According to r2SCAN-D4//ωB97X-D3(BJ), the dissociative (e,2e) ionization of gas-phase GaH(OH) to OH⁺ and neutral GaH (remark: not checked against measurements) has a 0 K thermochemical threshold energy of 16.09 eV.

According to B2GP-PLYP-D3(BJ)//ωB97X-D3(BJ), the gas-phase dissociative electron attachment e⁻ + InMe2(vinyl) → InMe(vinyl) + CH3⁻ (remark: not checked against measurements) has a 0 K thermochemical threshold energy of 2.70 eV.

According to r2SCAN-D4//ωB97X-D3(BJ), the gas-phase EI fragmentation InH₂Cl + e⁻ → [InHCl]⁺ + H + 2e⁻ (remark: not checked against measurements) has a 0 K thermochemical threshold energy of 10.30 eV.

According to CCSD(T)//ωB97X-D3(BJ), the gas-phase dissociative ionization e⁻ + BMe2Br → BMeBr⁺ + CH3 + 2 e⁻ (remark: not checked against measurements) has a 0 K thermochemical threshold energy of 11.08 eV.

At the ωB97M-V//ωB97X-D3(BJ) level, the gas-phase ion-pair dissociation e⁻ + SiHBr₂I → SiHBr₂⁺ + I⁻ + e⁻ (remark: not checked against measurements) shows a 0 K thermochemical threshold energy of 7.66 eV.

At the B2GP-PLYP-D3(BJ)//ωB97X-D3(BJ) level, the gas-phase ion-pair dissociation e⁻ + WCl₂ → WCl⁺ + Cl⁻ + e⁻ (remark: not checked against measurements; a ground state's spin is unsure) shows a 0 K thermochemical threshold energy of 8.93 eV.

At the PBE0-D3(BJ)//ωB97X-D3(BJ) level, the gas-phase dissociative ionization e⁻ + iPrCpH → C8H11⁺ (SMILES C[C](C)C1=CC=CC1) + H + 2 e⁻ (parent molecule: 1-isopropylcyclopentadiene) shows a 0 K thermochemical threshold energy of 9.36 eV.

At the ωB97M-V//ωB97X-D3(BJ) level, the gas-phase dissociative ionization e⁻ + GaMe2(OH2) → GaMe2⁺ + H2O + 2 e⁻ (remark: not checked against measurements) shows a 0 K thermochemical threshold energy of 6.18 eV.

At the B2GP-PLYP-D3(BJ)//ωB97X-D3(BJ) level, the gas-phase dissociative ionization e⁻ + HCOCl → HCO⁺ + Cl + 2 e⁻ (remark: not checked against measurements) shows a 0 K thermochemical threshold energy of 11.61 eV.

At the PBE0-D3(BJ)//ωB97X-D3(BJ) level, the gas-phase reaction of Cr(PF₃) with a free electron to produce Cr and the PF₃⁻ anion (remark: not checked against measurements) shows a 0 K thermochemical threshold energy of 0.32 eV.

According to ωB97M-V//ωB97X-D3(BJ), the gas-phase ion-pair formation e⁻ + SnH2Me → SnH2⁺ (as loosely held pieces) + CH3⁻ + e⁻ (remark: not checked against measurements) has a 0 K thermochemical threshold energy of 9.40 eV.

At the B2GP-PLYP-D3(BJ)//ωB97X-D3(BJ) level, the gas-phase dissociative electron attachment e⁻ + YCl3(OMe2) → YCl2(OMe2) + Cl⁻ (remark: not checked against measurements) shows a 0 K thermochemical threshold energy of 2.15 eV.

According to PBE0-D3(BJ)//ωB97X-D3(BJ), the gas-phase dissociative ionization e⁻ + TeCl(OiPr) → Te(OiPr)⁺ + Cl + 2 e⁻ (remark: not checked against measurements) has a 0 K thermochemical threshold energy of 10.75 eV.

At the PBE0-D3(BJ)//ωB97X-D3(BJ) level, the dissociative (e,2e) ionization of gas-phase TiCl(NH₂)₂ to NH₂⁺ and neutral TiCl(NH₂) (remark: not checked against measurements) shows a 0 K thermochemical threshold energy of 15.03 eV.

According to CCSD(T)//ωB97X-D3(BJ), the gas-phase dissociative ionization e⁻ + Sn(NMe2) → Sn + NMe2⁺ + 2 e⁻ (remark: not checked against measurements; an atom's spin-orbit lowering may be too small; a ground state's spin is unsure; the ion is taken intact, though it has a lower isomer) has a 0 K thermochemical threshold energy of 11.52 eV.

According to PBE0-D3(BJ)//ωB97X-D3(BJ), the electron-induced heterolysis TiF(OH)₂ → TiF(OH)⁺ + OH⁻ in the gas phase (remark: not checked against measurements) has a 0 K thermochemical threshold energy of 10.73 eV.

According to B2GP-PLYP-D3(BJ)//ωB97X-D3(BJ), dissociative ionization of gaseous RuH₃ into RuH₂ + H⁺ + 2 e⁻ by electron impact (remark: not checked against measurements) has a 0 K thermochemical threshold energy of 16.03 eV.

According to PBE0-D3(BJ)//ωB97X-D3(BJ), the gas-phase dissociative ionization e⁻ + BCl2(NEtMe) → BCl2 + NEtMe⁺ (rearranged) + 2 e⁻ (remark: not checked against measurements) has a 0 K thermochemical threshold energy of 10.44 eV.

At the B2GP-PLYP-D3(BJ)//ωB97X-D3(BJ) level, the gas-phase ion-pair formation e⁻ + BMe3(AsH3) → BMe2(AsH3)⁺ + CH3⁻ + e⁻ (remark: not checked against measurements) shows a 0 K thermochemical threshold energy of 9.25 eV.

At the PBE0-D3(BJ)//ωB97X-D3(BJ) level, the gas-phase ion-pair formation e⁻ + Se(OMe)2 → Se(OMe)⁻ + OCH3⁺ (rearranged) + e⁻ (remark: not checked against measurements) shows a 0 K thermochemical threshold energy of 7.87 eV.

According to r2SCAN-D4//ωB97X-D3(BJ), the gas-phase ion-pair formation e⁻ + AlMe2(NHtBu) → AlMe2⁻ + NHtBu⁺ (rearranged) + e⁻ (remark: not checked against measurements) has a 0 K thermochemical threshold energy of 8.42 eV.

At the B2GP-PLYP-D3(BJ)//ωB97X-D3(BJ) level, the gas-phase ion-pair formation e⁻ + InH2Br → InH2⁺ + Br⁻ + e⁻ (remark: not checked against measurements) shows a 0 K thermochemical threshold energy of 7.10 eV.

According to CCSD(T)//ωB97X-D3(BJ), the gas-phase dissociative electron attachment e⁻ + ZrHF2 → ZrHF + F⁻ (remark: not checked against measurements) has a 0 K thermochemical threshold energy of 3.67 eV.

At the B2GP-PLYP-D3(BJ)//ωB97X-D3(BJ) level, the gas-phase dissociative electron attachment e⁻ + Al(EtCp)Me2 → AlMe2⁻ + EtCp (remark: not checked against measurements) shows a 0 K thermochemical threshold energy of 2.55 eV.